Formula, Case, Theory, Remark, "Adsorption energy with surface reaction, referenced to the gas-phase molecule (exothermic negative) [eV]"
trisilylamine adsorbed on bare RuAl(110), "coverage 1.00 per nm², reacted: split into Si3NH4 (on Al and Ru) and 5 × H (on Ru), 5 Si-H bonds opened", vdW-DF2, the same calculation in r2SCAN+rVV10 missed its lab check, -2.76
acetone adsorbed on amorphous SiO2 with 4.1 OH per nm², "coverage 0.69 per nm², reacted: its O on 1 Si, 1 of its C on 1 O, inserted into a surface bond, and in the surface 1 Si-O bond opened", r2SCAN+rVV10, "this method missed its lab check; one small patch, and a learned potential made the glass; the surface is metastable, as it has a lower form; other products may be lower", -1.30
Cl2 adsorbed on bare TiN(100), "coverage 0.86 per nm², reacted: split into 2 × Cl (on Ti), 1 Cl-Cl bond opened", r2SCAN+rVV10, this method missed its lab check, -5.63
Br2 adsorbed on the bare (111) facet of Cu, "coverage 1.14 per nm², reacted: split into 2 × Br (on Cu), 1 Br-Br bond opened", vdW-DF2, the same calculation in r2SCAN+rVV10 missed its lab check, -3.11
AsH3 adsorbed on the bare (111) facet of Pt, "coverage 0.94 per nm², reacted: split into As (on Pt) and 3 × H (on Pt), 3 As-H bonds opened", vdW-DF2, the same calculation in r2SCAN+rVV10 missed its lab check; other products may be lower, -2.64
"HfCl4 adsorbed on Si(100)-(2×1), with one F on each dimer atom", "coverage 0.85 per nm², reacted: split into HfFCl3 (with F from the surface, on F) and Cl (on Si), 1 Hf-Cl bond opened", rev-vdW-DF2//r2SCAN+rVV10, not checked against measurements; other products may be lower, -0.66
WCl6 on clean α-Al2O3(0001), "coverage 0.73 per nm², reacted: split into WOCl5 (with O from the surface, on Al) and Cl (on Al), 1 W-Cl bond opened", rev-vdW-DF2//r2SCAN+rVV10, not checked against measurements; other products may be lower, -3.02
SiCl4 on wurtzite ZnO(0001) fluorinated with 5.6 nm⁻² bridging F, "coverage 0.92 per nm², reacted: split into SiCl3 (on F) and Cl (on Zn), 1 Si-Cl bond opened", rev-vdW-DF2//r2SCAN+rVV10, not checked against measurements; the slab has an unscreened polarization field; other products may be lower, -1.84